Computed values

According to r2SCAN, Hf2AlN MAX phase (space group P63/mmc) has a reflectivity for light of wavelength 450 nm of 55 %, a reflectivity for light of wavelength 550 nm of 46 %, a reflectivity for light of wavelength 633 nm of 47 % and a reflectivity for light of wavelength 650 nm of 47 %.

According to r2SCAN, IrSrGe (space group P63/mmc, hexagonal) has an Ir–Ge nearest-neighbor distance of 2.41 Å and a Sr–Ir nearest-neighbor distance of 3.37 Å.

According to r²SCAN+rVV10, InSbO3 (space group R-3, rhombohedral) has an effective mass of electrons in the (001) plane of 1.1 m₀ and an electron effective mass along c of 2.3 m₀.

At the r2SCAN level, Pb2MgLi (space group P4/mmm, tetragonal) shows a mean atomic volume of 24.1 Å³ per atom.

According to r²SCAN+rVV10, PdS2Cl6 (space group P-1, triclinic) has a hole band mass in a direction inclined at 2° to [100] of 1.2 m₀, a hole effective mass mh* at 12° from [010] of 16 m₀ and a hole effective mass at 10° from the c* axis of 37 m₀.

At the r2SCAN level, Ni16Zr3Tm5As12 (space group P-62m, hexagonal) shows a Tm 5d orbital occupancy per atom of 2.3, a Zr 4d orbital occupancy per atom of 3.3, a band center ε_4d − EF of occupied Zr states of -3.15 eV, a Ni 3d orbital occupancy per atom of 8.9, a band center ε_3d − EF of occupied Ni states of -2.14 eV and an As 4s orbital occupancy per atom of 1.5.

At the r²SCAN+rVV10 level, NpCl6 (space group R-3, rhombohedral) shows a mean Bader effective charge QB of Np of 2.37 e and a mean Bader effective charge QB of Cl of -0.40 e.

According to r²SCAN+rVV10, TiNp3Tl3S8 (space group R-3m, rhombohedral) has a DOS at the Fermi level (SOC included) of 0.23 per eV per atom.

At the GW (G0W0 from r²SCAN) level, ZnCa4O5 (space group I4, tetragonal) shows a calculated energy band gap of 5.47 eV.

At the r²SCAN+rVV10 level, C18H10Ca2CuO14 (space group P-1) shows an O 2p orbital occupancy per atom of 4.8 and a centroid of the occupied O 2p PDOS (E_VBM = 0) of -3.46 eV.

According to r2SCAN, W2SiP (space group P4mm, tetragonal) has an imaginary part of the interband dielectric function at 0.5 eV of 56, an imaginary part of the interband dielectric function at 0.75 eV of 26, an imaginary part of the interband dielectric function at 1 eV of 16, an imaginary part of the interband dielectric function at 1.25 eV of 14, an imaginary part of the interband dielectric function at 1.5 eV of 13 and an imaginary part of the interband dielectric function at 2 eV of 16.

According to r2SCAN, Na (space group P63/mmc) has an interband ε2 averaged over 800–2500 nm of 0.30.